Simulation summary

Task: estimate the r2SCAN with a full core hole result for an O atom (of a hydroxyl; neighbours Zn at 2.02 Å (which has 4 O), Ga at 2.03 Å (5 O), In at 2.30 Å (6 O); H at 0.971 Å; 0.97 Å from the defect) at interstitial H (charge +1; as a hydroxyl; nearest metals Ga at 2.4 Å, In at 2.5 Å, Ga at 2.5 Å, Zn at 2.6 Å and Ga at 2.9 Å) in amorphous In-Ga-Zn-O (In:Ga:Zn = 2:2:1) (1 eV broadening, energy scale calibrated to ZnO's measured peak) (remark: not checked against measurements; a learned potential made the glass).
Answer: maximum cross-section σ_max of the 1st of 4 O K-edge absorption peaks 1.66 Mb, O K-edge XAS peak cross-section (peak 2 of 4) 0.71 Mb, absolute height of the 3rd of 4 oxygen K-edge absorption peaks 0.45 Mb and maximum cross-section of the 4th of 4 peaks in the O K-edge absorption spectrum 0.45 Mb

Task: estimate the LAK with a full core hole on r2SCAN geometries result for an O atom (neighbours Ga at 1.86 Å (which has 4 O), Ga at 1.98 Å (5 O), In at 2.18 Å (6 O), In at 2.26 Å (5 O); 3.97 Å from the defect) at an O vacancy (charge 0; the missing O was bonded to 2 In and 1 Ga; nearest metals In at 1.7 Å, In at 1.9 Å, Ga at 2.6 Å, Ga at 3.1 Å and Ga at 3.4 Å) in amorphous In-Ga-Zn-O (In:Ga:Zn = 3:2:1) (1 eV broadening, energy scale calibrated to ZnO's measured peak) (remark: not checked against measurements; a learned potential made the glass).
Answer: maximum cross-section σ_max of the 1st of 3 O K-edge absorption peaks 1.17 Mb, O K-edge XAS peak cross-section (peak 2 of 3) 0.69 Mb and absolute height of the 3rd of 3 oxygen K-edge absorption peaks 0.71 Mb